DFT results

We ran HSE06 with spin–orbit coupling on Si0.15625Ge0.84375/Si0.96875Ge0.03125 on Si(001) and found that its conduction band offset Ec(Si₀.₉₆₈₇₅Ge₀.₀₃₁₂₅) − Ec(Si₀.₁₅₆₂₅Ge₀.₈₄₃₇₅) is -0.306 eV, its valence band offset Ev(Si₀.₁₅₆₂₅Ge₀.₈₄₃₇₅) − Ev(Si₀.₉₆₈₇₅Ge₀.₀₃₁₂₅) is 0.851 eV, its calculated band gap of Si₀.₁₅₆₂₅Ge₀.₈₄₃₇₅ is 0.552 eV and its calculated band gap of Si₀.₉₆₈₇₅Ge₀.₀₃₁₂₅ is 1.10 eV.

When SrCdPF in P4/nmm is calculated with r2SCAN+rVV10, the volume per atom is 19.9 Å3/atom.

We ran r2SCAN+rVV10 on an Ir(111) (Fm3̄m)/Al₂O₃(0001) (R3̄c) junction and found that its closest atomic contact across the interface is 2.46 Å and its interface dipole is 1.81 eV.

When a Sc₂C(0001) (P3̄m1)/CoGa(110) (Pm3̄m) junction is calculated with r2SCAN+rVV10, the ideal work of separation (W_sep) is 3.55 J/m^2, the closest atomic contact across the interface is 2.55 Å and the contact potential difference Φ(Sc₂C) − Φ(CoGa) is -0.649 eV.

We ran r2SCAN+rVV10 on a LiF(100) (Fm3̄m)/LaSeF(101̄0) (P6₃/mmc) junction and found that its ideal work of separation (W_sep) is 0.282 J/m^2, its closest atomic contact across the interface is 1.92 Å and its interface dipole is -0.729 eV.

When Zr2W3Si in P4332 is calculated with r²SCAN, the MCIA on diamond(001) (strain ≤ 2%) is 57 Å².

We ran r2SCAN+rVV10 on a Pt(100) (Fm3̄m)/Sm₂O₂S(011̄1) (P3̄m1) junction (remark: this method failed a lab check: work of separation) and found that its ideal work of separation (W_sep) is 1.79 J/m^2.

When Fm-3m KF(100) on I-42d AgAlS2(101) is calculated with r2SCAN+rVV10, the ideal work of separation (W_sep) is 0.414 J/m^2, the closest atomic contact across the interface is 1.71 Å and the interface dipole is -1.36 eV.